Calculated properties

Calculations on Ag5Zn4Sn [P4/mmm] with DFT (r2SCAN) yield a CIELAB lightness L* of 90, a CIELAB red-green coordinate a* of 1, a b* of 2 and a chroma in the CIE L*a*b* colour space of 2.
With r²SCAN+rVV10, we obtain for Ba2RhBiN [P4/mmm] a CIELAB lightness L* of 73, a CIELAB red-green coordinate a* of -2, a b* of 8 and a chroma in the CIE L*a*b* colour space of 8.
Calculations on Ti4InGaC2 [P-6m2] with DFT (r2SCAN) yield a CIELAB lightness L* of 77, a CIELAB red-green coordinate a* of -2, a b* of 6 and a chroma in the CIE L*a*b* colour space of 6.
With DFT (r2SCAN), we obtain for Sc2Rh5B2As [P4/mbm, #127] a CIELAB lightness L* of 76, a CIELAB red-green coordinate a* of -1, a b* of 2 and a chroma in the CIE L*a*b* colour space of 3.
With DFT (r2SCAN), we obtain for BaLaAl2Ge2 [P-3m1, #164] a CIELAB lightness L* of 72, a CIELAB red-green coordinate a* of 2, a b* of 3 and a chroma in the CIE L*a*b* colour space of 3.
Calculations on Ta2RhAu [P4/mmm] with DFT (r2SCAN) yield a CIELAB lightness L* of 82, a CIELAB red-green coordinate a* of -2, a b* of 7 and a chroma in the CIE L*a*b* colour space of 7.
With r²SCAN+rVV10, we obtain for PdTe2 (palladium ditelluride) [Pnnm, #58] a CIELAB lightness L* of 78, a CIELAB red-green coordinate a* of 3, a b* of 11 and a chroma in the CIE L*a*b* colour space of 11.
With DFT (r2SCAN), we obtain for CuPdSe [C2/m] a CIELAB lightness L* of 71, a CIELAB red-green coordinate a* of 0.00, a b* of -2 and a chroma in the CIE L*a*b* colour space of 2.
With DFT (r2SCAN), we obtain for Sr2AgZn3Sn4 [P-4m2] a CIELAB lightness L* of 77, a CIELAB red-green coordinate a* of -1, a b* of -4 and a chroma in the CIE L*a*b* colour space of 5.
Calculations on ZnGa4Al5 [Pmmm] with DFT (r2SCAN) yield a CIELAB lightness L* of 97, a CIELAB red-green coordinate a* of 0.00, a b* of 0.00 and a chroma in the CIE L*a*b* colour space of 0.00.
With r²SCAN+rVV10, we obtain for LaInBi3 [P21/m] a CIELAB lightness L* of 83, a CIELAB red-green coordinate a* of -1, a b* of 1 and a chroma in the CIE L*a*b* colour space of 1.
Calculations on ordered W0.5Mo0.5B [Amm2, #38] with DFT (r2SCAN) yield a CIELAB lightness L* of 81, a CIELAB red-green coordinate a* of 4, a b* of 4 and a chroma in the CIE L*a*b* colour space of 5.
Calculations on beta-LaNiSb3 with DFT (r2SCAN) yield a CIELAB lightness L* of 76, a CIELAB red-green coordinate a* of 0.00, a b* of 4 and a chroma in the CIE L*a*b* colour space of 4.
With DFT (r2SCAN), we obtain for YMgIn [P63/mmc, #194] a CIELAB lightness L* of 72, a CIELAB red-green coordinate a* of 4, a b* of 2 and a chroma in the CIE L*a*b* colour space of 4.
With DFT (r2SCAN), we obtain for Sr2RhZn2 [C2/m, #12] a CIELAB lightness L* of 80, a CIELAB red-green coordinate a* of -2, a b* of 3 and a chroma in the CIE L*a*b* colour space of 3.
With DFT (r2SCAN), we obtain for Pd7SnSb2 [I4/mmm, #139] a CIELAB lightness L* of 82, a CIELAB red-green coordinate a* of -1, a b* of 8 and a chroma in the CIE L*a*b* colour space of 8.
With DFT (r2SCAN), we obtain for Y3N2S [P-3m1, #164] a CIELAB lightness L* of 40, a CIELAB red-green coordinate a* of 20, a b* of -1 and a chroma in the CIE L*a*b* colour space of 20.
Calculations on SrCuZn6 [P4/mmm, #123] with DFT (r2SCAN) yield a CIELAB lightness L* of 91, a CIELAB red-green coordinate a* of 2, a b* of 1 and a chroma in the CIE L*a*b* colour space of 2.
With DFT (r2SCAN), we obtain for DyMgAg [P-62m] a CIELAB lightness L* of 85, a CIELAB red-green coordinate a* of -2, a b* of 8 and a chroma in the CIE L*a*b* colour space of 8.
Calculations on SrMg9Zn2 [I41/amd, #141] with DFT (r2SCAN) yield a CIELAB lightness L* of 91, a CIELAB red-green coordinate a* of 0.00, a b* of -2 and a chroma in the CIE L*a*b* colour space of 2.
With DFT (r2SCAN), we obtain for Sc2Ga2Al [P4/mbm, #127] a CIELAB lightness L* of 76, a CIELAB red-green coordinate a* of 1, a b* of 1 and a chroma in the CIE L*a*b* colour space of 1.
With DFT (r2SCAN), we obtain for Mg3Pt12Al [P4/mmm, #123] a CIELAB lightness L* of 85, a CIELAB red-green coordinate a* of -4, a b* of 0.00 and a chroma in the CIE L*a*b* colour space of 4.
Calculations on CaNi2Sn [R-3m, #166] with DFT (r2SCAN) yield a CIELAB lightness L* of 71, a CIELAB red-green coordinate a* of -3, a b* of -4 and a chroma in the CIE L*a*b* colour space of 5.
With DFT (r2SCAN), we obtain for MgRhIn4 [I4/mcm, #140] a CIELAB lightness L* of 80, a CIELAB red-green coordinate a* of -1, a b* of 0.00 and a chroma in the CIE L*a*b* colour space of 1.